{"compound": "Cd₃BeS₂Se₂", "space_group": "#156", "system": "-0.5% biaxial strain in the (11-20) plane", "method": "DFT (PBE)", "effective mass of electrons [m_e]": 0.14}
{"compound": "TiMgO₃", "space_group": "#12", "system": "+3% biaxial strain in the (001) plane", "method": "rSCAN", "effective mass of electrons [m_e]": 4.63}
{"compound": "cubic PbHfO3", "space_group": "Pm-3m", "method": "DFT (PBE)", "effective mass of electrons [m_e]": 0.28}
{"compound": "Sc2O3", "space_group": "R3m", "system": "-2.4% uniaxial strain along [11-20]", "method": "DFT (PBEsol)", "remark": "doubtful", "effective mass of electrons [m_e]": 0.86}